We ran RPBE//rev-vdW-DF2 on the decomposition of surface-bound RhCl(PF3)2 to surface-bound Rh(PF3)2 and Cl on Rh(111) with 11.4 coadsorbed Al atoms per nm² (periodic surface cell of 1.57 square nanometres) (remark: the surface itself rearranges; the layer rearranges into a lower form than its reference; an adsorbed state may be short-lived; it may split as it lands; counts from the reactant's rearranged layer; the top may be too high, as its layer is in a higher form than the reactant's; the search may have missed a lower arrangement of the layer; the top lies below the separated reactants or products) and found that its activation barrier from the adsorbed reactant is -0.02 eV.
When the decomposition of surface-bound CH3OH to surface-bound CH3O and H on Mo(321) with 6.3 coadsorbed I atoms per nm² (periodic surface cell of 1.11 square nanometres) is calculated with rev-vdW-DF2 (remark: this method missed its lab check on clean surfaces' barriers; the layer rearranges into a higher form than its reference, and a lower one may exist), the activation barrier from the adsorbed reactant is 0.39 eV, the reverse activation barrier from the separately adsorbed products is 1.64 eV and the energy of the transition state less that on the clean surface, both relative to the gas is 0.43 eV.
When the reaction RuCl2(CO)3* → RuCl(CO)3* + Cl* on Ru/Si-terminated CsCl-type RuSi(110) precovered with 3.1 N(CH3)2 per nm² (0.97 nm² cell) is calculated with optB88-vdW//rev-vdW-DF2 (remark: the same calculation in rev-vdW-DF2 missed its lab check on clean surfaces' barriers; the surface itself rearranges; the barrier may be too high, as the path starts above the reactants' lowest state), the activation barrier from the adsorbed reactant is 1.13 eV.
When the reaction IrO(EtCp)* → Ir(EtCp)* + O* on Ir(100) is calculated with RPBE//rev-vdW-DF2 (remark: an adsorbate's ring lies on the surface, and has nearly left its metal), the activation barrier from the adsorbed reactant is 0.81 eV.